{"compound": "As dangling bond (backed by three Ga) near the interface of HfO2 on GaAs(110)", "system": "1.2 Å into the GaAs from interface 2, the lower (110) face of GaAs against HfO2, total charge 0, reaction: As• + HCl → As-Cl + H", "method": "HSE06 hybrid DFT", "remark": "one path at one site in one model; not checked against measurements", "reaction energy from separated reactants to separated products [eV]": 2.26}
{"compound": "a Si dangling bond (backed by two Si and one Ge) near the interface of SiO2 on Si0.75Ge0.25(110) strained to Si", "system": "0.8 Å into the Si0.75Ge0.25 from interface 2, total charge 0, reaction: Si• + H2 → Si-H + H", "method": "HISS", "remark": "one path at one site in one model; the same calculation in HSE06 missed its lab check", "reaction energy from separated reactants to separated products [eV]": 1.14}
{"compound": "silicon dangling bond back-bonded to three silicon atoms near the interface of HfSiO4 with Si(001)", "system": "0.5 Å into the Si from interface 2, the lower (001) face of Si against HfSiO4, total charge 0, reaction: Si• + HCl → Si-Cl + H", "method": "r2SCAN meta-GGA", "remark": "one path at one site in one model; not checked against measurements", "reaction energy from separated reactants to separated products [eV]": 0.64}
{"compound": "•Si≡(Ge,O,Si) dangling bond near the interface of the HfO2/SiO2/Si0.75Ge0.25(001) stack with the Si0.75Ge0.25 strained to Si", "system": "0.6 Å into the Si0.75Ge0.25 from interface 1, the upper (001) face of Si0.75Ge0.25 against SiO2, total charge 0, reaction: Si• + H2 → Si-H + H", "method": "LC-ωPBE", "remark": "one path at one site in one model; the same calculation in HSE06 missed its lab check", "reaction energy from separated reactants to separated products [eV]": 0.88}
{"compound": "a Si dangling bond (backed by three Si) near the interface of SiO2 on Si(001)", "system": "0.7 Å into the Si from interface 2, total charge 0, reaction: Si• + H2 → Si-H + H", "method": "RPBE", "remark": "one path at one site in one model; an end point may not be fully relaxed; the same calculation in HSE06 missed its lab check", "reaction energy from separated reactants to separated products [eV]": 1.36}
{"compound": "Si dangling bond back-bonded to two Si and one O near the HfO2/Si(001) interface", "system": "0.4 Å into the Si from interface 1, the upper (001) face of Si against HfO2, total charge 0, reaction: Si• + H2 → Si-H + H", "method": "r2SCAN+rVV10", "remark": "one path at one site in one model; the same calculation in HSE06 missed its lab check", "reaction energy from separated reactants to separated products [eV]": 1.01}
{"compound": "threefold-coordinated As with a dangling bond, bonded to one As, one Ga and one In, near the interface of Al2O3 on the As-terminated In0.5Ga0.5As(001) surface", "system": "1.4 Å into the In0.5Ga0.5As from interface 2, the lower As-terminated (001) face of In0.5Ga0.5As against Al2O3, total charge 0, reaction: As• + H2 → As-H + H", "method": "HSE06 hybrid DFT", "remark": "one path at one site in one model; the dangling bond's spin starts on another atom; not checked against measurements", "reaction energy from separated reactants to separated products [eV]": 1.56}
{"compound": "As atom with a dangling bond and two back bonds to Ga near the boundary between Al2O3 and As-terminated (001) GaAs", "system": "0.7 Å into the GaAs from interface 1, the upper As-terminated (001) face of GaAs against Al2O3, total charge 0, reaction: As• + H2 → As-H + H", "method": "RPBE", "remark": "one path at one site in one model; not checked against measurements", "reaction energy from separated reactants to separated products [eV]": 1.95}
{"compound": "N dangling bond (backed by three Ga) near the interface of Al2SiO5 on GaN(0001)", "system": "1.1 Å into the GaN from interface 2, the N face, (000-1), of GaN against Al2SiO5, total charge 0, reaction: N• + H2 → N-H + H", "method": "HISS", "remark": "one path at one site in one model; not checked against measurements", "reaction energy from separated reactants to separated products [eV]": -0.35}
{"compound": "germanium dangling bond back-bonded to three germanium atoms near the interface of GeO2 with Ge(111)", "system": "1.0 Å into the Ge from interface 1, total charge 0, reaction: Ge• + H2 → Ge-H + H", "method": "r2SCAN+rVV10", "remark": "one path at one site in one model; may include a change elsewhere in the stack; not checked against measurements", "reaction energy from separated reactants to separated products [eV]": 1.56}
{"compound": "C DB backed by three Si atoms near the 4H-SiC(0001)/Al2O3 interface", "system": "0.9 Å into the 4H-SiC from interface 2, the C face, (000-1), of 4H-SiC against Al2O3, total charge 0, reaction: C• + H2 → C-H + H", "method": "LC-ωPBE", "remark": "one path at one site in one model; the same calculation in HSE06 missed its lab check", "reaction energy from separated reactants to separated products [eV]": 0.16}
{"compound": "near-interface Si dangling bond with one Ge and two Si back-bonds under HfO2/SiO2 on Si-strained Si0.5Ge0.5(001)", "system": "0.5 Å into the Si0.5Ge0.5 from interface 1, the upper (001) face of Si0.5Ge0.5 against SiO2, total charge 0, reaction: Si• + H2 → Si-H + H", "method": "r2SCAN meta-GGA", "remark": "one path at one site in one model; the bonds that change differ from those named; the same calculation in HSE06 missed its lab check", "reaction energy from separated reactants to separated products [eV]": 1.20}
{"compound": "threefold-coordinated Si atom with one dangling bond and three O neighbours, near the interface between SiO2 and Si0.5Ge0.5(001) strained to the Si lattice", "system": "3.6 Å into the amorphous SiO2 from interface 2, total charge 0, reaction: Si• + HF → Si-F + H", "method": "r2SCAN meta-GGA", "remark": "one path at one site in one model; not checked against measurements", "reaction energy from separated reactants to separated products [eV]": -1.05}